Computed values

Calculations on Si₂GeO₆ [No. 5] with DFT (r2SCAN) yield an energy of mixing from SiO2 and GeO2 in the P3221 structure of 9.273 meV/atom.